DFT results

Cs3Au3As2 (space group R-3m) | PBE | energy relative to competing phases -129 meV per atom
Rb2Cu2ZrS4 (space group P42/mcm) | r2SCAN | computed smallest direct band-gap energy Eg,dir 2.52 eV
OsGaGe (space group P4/nmm) | r2SCAN | computed E_gap 0.00 eV
Sb (space group Im-3m) | r2SCAN+rVV10 | magnetization M 0.00 Bohr magnetons per atom